Simulation summary

formula  space group  theory  remark  theoretical band gap [eV]  measured
Li2TiOS2  P21/c, monoclinic  HSE06  -  3.33  -
TiIrZn  P-3m1, trigonal  r2SCAN  -  0.00  -
KTl5Br6  C2/m, monoclinic  r2SCAN+rVV10  -  2.75  -
CaIrZnAl  Amm2  r2SCAN  -  0.00  -
CeAm4N5  R-3m, rhombohedral  HSE06  -  0.00  -
Sr2UPuN4  P2/m  HSE06  -  0.33  -
TiSnSe4  C2/m, monoclinic  HSE06  -  0.00  -
CdNp2F11  Ibam  r2SCAN+U  -  0.00  -
ordered Hf0.5Zr0.5Ni5  Pmmm, orthorhombic  r2SCAN  -  0.00  -
Ag2SiSe3  Cc, monoclinic  HSE06  -  1.99  -
RbAgPdCl6  P312, trigonal  HSE06  -  1.71  -
C8H13Cl2N5O4Zn  P-1  HSE06  -  4.33  -
Cs2KCeCl6  Fm-3m, cubic  r2SCAN+U  -  2.17  -
BiScCr2O6  R3  HSE06  -  3.70  -
C10H10LiNO3  C2, monoclinic  r2SCAN+rVV10  -  2.28  -
Ca4Al5Si6  Cmc21, orthorhombic  r2SCAN  -  0.00  -
Rb4K2In2O5  C2/m  HSE06  -  2.56  -
Ta2NiAs  Amm2, orthorhombic  r2SCAN  -  0.00  -
Sc3Hf3TaN8  R-3m, rhombohedral  HSE06  -  0.00  -
Yb2Cu(SO4)2(TeO3)2  P-1  HSE06  -  4.13  -
C10H9N3O2S2  P-1  HSE06  -  2.30  -
Rb2V4O9  P42/m  r2SCAN+U  -  2.22  -
rock salt SrPo  -  r2SCAN+rVV10  -  1.91  -
NaAg2US4  I-4m2, tetragonal  r2SCAN  -  0.00  -
ordered MoTe1.5Se0.5  P-6m2, hexagonal  r2SCAN+rVV10  -  0.31  -
POF  Pna21, orthorhombic  HSE06  -  4.77  -
BaPrAlSe4  P21/m, monoclinic  HSE06  4f levels left out  1.98  -
Ba2Cr4GeSe10  P-1  HSE06  -  1.34  band gap 0.64 eV (triclinic)
CaCrF5  P21/c  HSE06  -  4.76  -
TiNb2S4  C2/m, monoclinic  HSE06  -  0.00  -
ordered Cd0.5Zn0.5F2  I41/a, tetragonal  HSE06  -  5.89  -
Gd2(CN2)3  R-3c, rhombohedral  HSE06  -  5.24  -